First-principles data

At the HSE level, PdAu₃N in No. 221 shows a volume of 15.5 Å³/atom. According to PBEsol+DMFT, Hf₃VP₄ in No. 156 has a largest lasting moment of a d shell in the paramagnet of 0.812 μB, a largest instantaneous moment of a d shell of 2.014 μB and a mass enhancement of the quasiparticles of 1.560. According to rigid-ion Morse (force field), Sr₆ZrO₈ in No. 225 (at 2 GPa) has a volume of 17.3 Å³/atom. According to DD-r2SCANH, TlInCd₂F₄Cl₂ in No. 107 (at 2 GPa) has a calculated smallest direct gap of 4.356 eV. According to GGA-PBEsol, MoPt2-type VPt₂ (-1.5% (010) biaxial strain) has a density of states within about 0.2 eV of the Fermi level of 0.646 states/eV per atom, a mean Fermi velocity of 4.987 10⁵ m/s, an energy relative to the unstrained cell of 7.545 meV/atom and a mean in-plane stress, positive in tension of -5.775 GPa. According to SevenNet-0 (machine-learned potential), Ba₂LiO₂Br in No. 166 has a shear modulus (Hill average) of 10.71 GPa, a Young's modulus (Hill average) of 29.43 GPa, an elastic constant C11 of 52.82 GPa, an elastic constant C12 of 30.75 GPa, an elastic constant C13 of 28.92 GPa and an elastic constant C33 of 70.04 GPa. According to r²SCAN, HgGa4P4Se in R3m (+0.75% biaxial strain in the (0001) plane) has a volume of 21.9 Å³/atom. At the GGA-PBEsol level, FePdPt₂ in No. 123 (+0.75% uniaxial deformation along [110]) shows a density of states within about 0.2 eV of the Fermi level of 1.070 states/eV per atom, a largest spin moment on one atom of 3.253 μB, an energy relative to the unstrained cell of 0.718 meV/atom and a uniaxial stress, positive in tension of 2.001 GPa. At the TM level, Ti3WAu2 in P4/mmm shows a density of states within about 0.2 eV of the Fermi level of 0.938 states/eV per atom and a spin polarisation near the Fermi level of 6.43 %. According to r2SCAN+SOC, ordered Cd₀.₅Hg₀.₂₅Zn₀.₂₅S₀.₂₅Te₀.₇₅ in No. 38 has an energy of mixing from Cd3ZnSTe3 and Hg3ZnSTe3 in the Amm2 structure of -8.675 meV/atom. At the DFT-LDA level, Cd₃SeTe₂ in No. 71 shows a calculated band gap of 0.00 eV. At the PET-OMAD-S (machine-learned potential) level, Cu₃AlGa₂S₆ in No. 12 shows a transverse speed of sound in a polycrystal of 2.269 km/s and an elastic Debye temperature of 287.1 K. According to ωB97X, NaBeP in P-6m2 has a calculated smallest direct gap of 6.793 eV. According to HSEsol, ordered Ti₂BiSb₂.₅As₀.₅ in No. 38 (+1.2% (010) biaxial strain) has a volume of 21.0 Å³/atom. According to DFT-LDA, ordered Sn₀.₅Ge₀.₂₅Si₀.₂₅O₂ in No. 65 has a mean electron effective mass of 0.25 m_e. According to HSE, TaW₂Mo₃ in No. 123 (remark: without LO-TO splitting) has a highest zone-center phonon frequency of 276 cm-1.